DFT results

Ca4Cu3Mn2O4S4(001) surface in No. 72 / r2SCAN meta-GGA / E_surf: 0.72 J m⁻²
intermetallic MoRh2(010) surface in No. 62 / r2SCAN meta-GGA / E_surf: 2.64 J m⁻²
intermetallic Ni2PtGa(221) surface in No. 123 / r2SCAN meta-GGA / E_surf: 1.81 J m⁻²
thallium indium gallium telluride TlIn2GaTe4 in No. 23, (011) surface / r2SCAN meta-GGA (remark: may be polar) / E_surf: 0.38 J m⁻²
molybdenum iron boride Mo4FeB3 in No. 140, (114) surface / r2SCAN meta-GGA / E_surf: 3.35 J m⁻²
pyrochlore Bi2O7Ru2(331) surface / DFT (PBEsol) / E_surf: 1.10 J m⁻²
vanadium aluminum nitride V2AlN in No. 194, (10-12) surface / r2SCAN meta-GGA / E_surf: 2.08 J m⁻²
O24Sb14W(-111) surface in No. 1 / r2SCAN meta-GGA / E_surf: 0.14 J m⁻²
potassium barium copper telluride KBaCu2Te4 in No. 107, (103) surface / DFT (PBEsol) / E_surf: 0.39 J m⁻²
Fe13Si2 in P-1, (113) surface / r2SCAN meta-GGA / E_surf: 2.36 J m⁻²
Zr4BN in Imma, (001) surface / r2SCAN meta-GGA / E_surf: 1.81 J m⁻²
AgBiP2S6(01-1) surface in No. 2 / r2SCAN+rVV10 / E_surf: 0.19 J m⁻²
calcite-type VBO3 in R-3c, (10-14) surface / r2SCAN meta-GGA / E_surf: 1.04 J m⁻²
Ti3GeN in Cmcm, (130) surface / r2SCAN meta-GGA / E_surf: 1.71 J m⁻²
intermetallic Mg2In7(310) surface in No. 12 / r2SCAN meta-GGA / E_surf: 0.40 J m⁻²
O6RbTe2Y(102) surface in No. 62 / r2SCAN meta-GGA / E_surf: 0.39 J m⁻²
magnesium copper silicide Mg6Cu16Si7 in No. 225, (311) surface / r2SCAN meta-GGA / E_surf: 1.38 J m⁻²
intermetallic Zr3TaFe8(10-17) surface in No. 160 / r2SCAN meta-GGA / E_surf: 2.53 J m⁻²
Zr8C2N3 in C2/m, (310) surface / r2SCAN meta-GGA / E_surf: 2.18 J m⁻²
manganese gallium silicide Mn5Ga2Si in No. 63, (110) surface / r2SCAN meta-GGA / E_surf: 1.64 J m⁻²
ClMoO4Sm(110) surface in No. 12 / r2SCAN meta-GGA / E_surf: 0.50 J m⁻²
magnesium mercury telluride Mg2HgTe3 in No. 44, (130) surface / r2SCAN+rVV10 / E_surf: 0.45 J m⁻²
manganese chromium selenide Mn3CrSe6 in No. 148, (11-20) surface / r2SCAN meta-GGA / E_surf: 0.52 J m⁻²
strontium magnesium silicide SrMgSi in No. 62, (001) surface / r2SCAN meta-GGA / E_surf: 0.80 J m⁻²